## TlF (#59), (010)-oriented surface, 13.3 Å thin film
GGA-PBEsol results
computed direct gap Eg,dir: 3.284 eV

## Sr2Sb2Te, (101) film, about 12 Å thick (on the ordered crystal's own axes), with As for the outermost Sb
HSEsol+SOC results
remark: doubtful: the gap is so narrow that the bands may be crossed or inverted
computed direct gap Eg,dir: 0.019 eV

## InGa3PAs3 (R3m), (11-20) surface, 10.1 Å film
HSE results
computed direct gap Eg,dir: 1.673 eV

## InGaAl2P2Sb2 (#8), (010)-oriented surface, 4.1 Å thin film
HSE06@PBE results
computed direct gap Eg,dir: 2.306 eV

## Cs2Zn2STe2 (#12), (010)-oriented surface, 11.0 Å thin film
HSE results
computed direct gap Eg,dir: 2.857 eV

## Ag2Se (#62), (010)-oriented surface, 9.6 Å thin film
GGA-PBEsol results
computed direct gap Eg,dir: 0.665 eV
lab value: bulk Ag2Se (P212121): band gap = 0.07 eV (approximate)

## Y2CI2 (#164), freestanding sheet, 2-layer
rVV10 results
computed direct gap Eg,dir: 0.855 eV

## WMo2S5Te (#8), freestanding sheet, 3-layer
r²SCAN+D3(BJ) results
remark: doubtful: the gap is so narrow that the bands may be crossed or inverted
computed direct gap Eg,dir: 0.250 eV